calcite LuBO3 (R-3c), temperature: 100; Boltzmann equation in r2SCAN; orientation-averaged phonon thermal conductivity at 100 K from r²SCAN Boltzmann transport calculations 35.93 W/(m K); r2SCAN BTE phonon thermal conductivity κ_ph in the direction of poorest heat conduction at 100 K 34.46 W/(m K); lattice thermal conductivity anisotropy ratio κ_max/κ_min at 100 K (BTE, r2SCAN) 1.13; r2SCAN Boltzmann-equation mean phonon linewidth relative to frequency at 100 K 0.38 %; off-diagonal share of the lattice thermal conductivity at 100 K from r2SCAN Boltzmann transport 0.52 %
monoclinic LaSiTe3 (P21/c), temperature: 100; Boltzmann equation in r2SCAN; orientation-averaged phonon thermal conductivity at 100 K from r²SCAN Boltzmann transport calculations 2.35 W/(m K); r2SCAN BTE phonon thermal conductivity κ_ph in the direction of poorest heat conduction at 100 K 1.98 W/(m K); lattice thermal conductivity anisotropy ratio κ_max/κ_min at 100 K (BTE, r2SCAN) 1.38; r2SCAN Boltzmann-equation mean phonon linewidth relative to frequency at 100 K 0.62 %; off-diagonal share of the lattice thermal conductivity at 100 K from r2SCAN Boltzmann transport 3.48 %
tetragonal MgHgZn2S4 (I-42m), temperature: 100, grain: 20; Boltzmann equation in r2SCAN; orientation-averaged phonon thermal conductivity at 100 K from r²SCAN Boltzmann transport calculations 16.19 W/(m K); r2SCAN Boltzmann-equation mean phonon linewidth relative to frequency at 100 K 0.42 %; off-diagonal share of the lattice thermal conductivity at 100 K from r2SCAN Boltzmann transport 0.22 %; direction-averaged κ_L (r2SCAN, phonon BTE, 100 K, grain size 20 nm) 2.12 W/(m K)